{"compound": "hafnium nitride (HfN)", "space_group": "Fm3̄m, No. 225", "system": "Ar bound to the Hf vacancy, Ar next to 6 N and 12 Hf", "method": "RPBE on rescaled r2SCAN geometries", "remark": "not checked against measurements; the small cell strains the interstitial, raising its energy", "interstitial Ar–vacancy binding energy without zero-point correction (positive = attractive) [eV]": 7.56, "trapping energy of interstitial argon at the vacancy (positive if trapping is favourable, including r2SCAN zero-point energy) [eV]": 7.56}